Within r2SCAN, Mn5Si2V [R-3m, #166] is found to have a states at the Fermi level of 0.43 per eV per atom.
Within r2SCAN, Ag3Al6Ga2 [R-3m, #166] is found to have a reflectance (450 nm) of 86 %, a reflectance (550 nm) of 86 %, a reflectance (633 nm) of 86 % and a reflectance (650 nm) of 86 %.
Nb3Pt2Ti4 [P-3m1, #164] was studied in r2SCAN, where its formation energy equals -0.53 eV per atom.
Within r²SCAN+rVV10, AlCdCl4 [P-1, #2] is found to have an electron mass within layers of 0.98 m_e, an electron density of states mass of 0.82 m_e, an effective density of conduction states at 300 K of 1.9e+19 per cm³, a distance to the next conduction band of 1.52 eV, a hole mass of 6.3 m_e and a hole mass within layers of 6.0 m_e.
Within r2SCAN, Ba2BiSn3Zn4 [P-4m2, #115] is found to have a quadrupole coupling size (Bi) of 573 MHz and a highest NQR line (Bi) of 95.4 MHz.
As4GeHg2Sn [I-4, #82] was studied in r²SCAN+rVV10, where its electrons per atom (filled shells, Hg 5d) equals 9.9, its band centre from the Fermi level (filled shells, Hg 5d) equals -7.30 eV, its electrons per atom (filled shells, Sn 5s) equals 1.3, its band centre from the Fermi level (filled shells, Sn 5s) equals -8.30 eV, its electrons per atom (filled shells, Sn 5p) equals 2.2 and its electrons per atom (filled shells, Ge 4s) equals 1.3.
Within r2SCAN, AuLa2Ni4P3 [P-4m2, #115] is found to have a volume of 16.1 Å³ per atom.
Br2Cs2HgI2 [P2_1/m, #11] was studied in r²SCAN+rVV10, where its formation energy equals -1.33 eV per atom.
AgPdY [I4mm, #107] was studied in r2SCAN, where its mean Bader charge (Y) equals 1.69 e, its mean Bader charge (Pd) equals -1.05 e and its mean Bader charge (Ag) equals -0.64 e.
MnNi2Ga2 [P-3m1] was studied in r2SCAN, where its permittivity at 633 nm (ε1) equals -2.5 and its permittivity at 633 nm (ε2) equals 15.
GdY2Rh2PdTl3 [Amm2] was studied in r2SCAN, where its sizes of spin moments (with spin-orbit coupling, Gd) equals 7.06 μB and its net spin moment (with spin-orbit coupling) equals 7.24 μB per formula unit.
Within r2SCAN, GePtSrZn2 [Imm2, #44] is found to have a nearest neighbours (Pt–Ge) of 2.51 Å, a nearest neighbours (Zn–Ge) of 2.53 Å, a nearest neighbours (Zn–Zn) of 2.54 Å and a nearest neighbours (Sr–Zn) of 3.33 Å.
Within r²SCAN+rVV10 shifted to the HSE06 gap, Cl8Ga2InK [P-3m1, #164] is found to have an onset of direct absorption at 1 per μm of 4.95 eV, a calculated onset above band gap of 0.40 eV, an onset of direct absorption at 10 per μm of 5.32 eV, a direct absorption at 589 nm of 0.00 per μm and an efficiency of an ideal solar cell 0.5 μm thick by direct absorption of 0.0 %.
Within r2SCAN, Sr3Au2 [R-3] is found to have a states at Fermi level with spin-orbit coupling of 0.56 per eV per atom.
AlIrZr4 [I422, #97] was studied in r2SCAN, where its mean Bader basin volume (Zr) equals 18.9 Å³, its mean Bader basin volume (Ir) equals 28.8 Å³ and its mean Bader basin volume (Al) equals 17.5 Å³.
Within r²SCAN shifted to the HSE06 gap, Ba3F10Th [Cmcm, #63] is found to have an onset of direct absorption at 1 per μm of 8.92 eV, a calculated onset above band gap of 0.13 eV, an onset of direct absorption at 10 per μm of 9.37 eV, a direct absorption at 589 nm of 0.00 per μm and an efficiency of an ideal solar cell 0.5 μm thick by direct absorption of 0.0 %.
Pd3Sb4U3 [I-43d, #220] was studied in r2SCAN, where its bulk over shear modulus equals 2.12, its longitudinal sound speed equals 3.78 km/s, its transverse sound speed equals 2.03 km/s, its mean sound speed equals 2.27 km/s, its Debye temperature equals 236 K and its minimum lattice thermal conductivity equals 0.53 W/(m K).
PdPtTa [Ama2, #40] was studied in r2SCAN, where its absorption of a small sphere in water (400 to 700 nm) equals 5.7 μm²/μm³ and its absorption of a small sphere in water (700 to 1350 nm) equals 4.0 μm²/μm³.
AuSeY2 [Cmcm, #63] was studied in r2SCAN, where its mean Bader basin volume (Y) equals 16.1 Å³, its mean Bader basin volume (Au) equals 32.5 Å³ and its mean Bader basin volume (Se) equals 32.0 Å³.
Within r²SCAN+rVV10 shifted to the HSE06 gap, Ba4Ga4Se12Sn [P-42_1c, #114] is found to have a refractive index at long wavelengths of 2.46, an electronic permittivity of 6.04, a refractive index at 589 nm of 2.65, a birefringence at long wavelengths of 0.074, a birefringence at 589 nm of 0.109 and an onset of direct absorption at 1 per μm of 2.47 eV.
Sr3YFe2O9 [P-3m1] was studied in r²SCAN+U, where its interband ε2 (3 eV) equals 5.5 and its interband ε2 (5 eV) equals 1.1.
Within r2SCAN, Ru4Rh2Pt3 [C2/m] is found to have a resistivity times mean free path along worst axis of 8.26 ×10⁻¹⁶ Ω m².
CuLa3N3 [P4/mmm, #123] was studied in r2SCAN, where its volume equals 17.7 Å³ per atom.
FeMn3 [Immm, #71] was studied in r2SCAN, where its log moment slope with log volume equals 1.22 and its hydrostatic bulk modulus equals 95.2 GPa.
Within r2SCAN, NiPtAg2 [P4mm] is found to have a log moment slope with log volume of 0.89 and a hydrostatic bulk modulus of 148 GPa.
Within r²SCAN+rVV10, NiSe2Te2 [C2/m, #12] is found to have a nearest neighbours (Ni–Se) of 2.39 Å and a nearest neighbours (Te–Se) of 2.49 Å.
Within r2SCAN, LaSn2 [Cmmm, #65] is found to have an elastic constant (C44) of 31.4 GPa, an elastic constant (C55) of 47.6 GPa and an elastic constant (C66) of 32.1 GPa.
PtSe2 [Pbca] was studied in r²SCAN+rVV10 shifted to the HSE06 gap, where its calculated onset above band gap equals 0.56 eV, its onset of direct absorption at 10 per μm equals 2.52 eV, its direct absorption at 589 nm equals 0.91 per μm and its efficiency of an ideal solar cell 0.5 μm thick by direct absorption equals 14.0 %.
Ca2GeRhSn [C2/m, #12] was studied in r2SCAN, where its quadrupole coupling size (Ge) equals 50.9 MHz and its highest NQR line (Ge) equals 8.17 MHz.
Mg2Rh2Zn [P4/mbm, #127] was studied in r2SCAN, where its bulk modulus equals 109 GPa.
Within r²SCAN + spin-orbit coupling, O5Pb3S [Cmc2_1, #36] is found to have a valence spin splitting of 6 meV, a conduction spin splitting of 9 meV and a conduction spin splitting coefficient α of 0.19 eV Å.
Within r²SCAN+rVV10, In2Te5 [I4/m] is found to have an elastic constant (C11) of 44.9 GPa, an elastic constant (C12) of 4.6 GPa, an elastic constant (C13) of 9.8 GPa, an elastic constant (C33) of 60.2 GPa, an elastic constant (C44) of 13.9 GPa and an elastic constant (C66) of 16.4 GPa.